According to DFT (r2SCAN), the Pb_Zr defect in monoclinic ZrO₂ in P2₁/c (charge -2, atom: Zr with 7 O at 1.96 to 2.28 Å, 4.0 Å from the defect) has a net Bader charge on Zr in the ground state of 2.62 e and a change in Zr Bader charge relative to the perfect crystal of -0.04 e.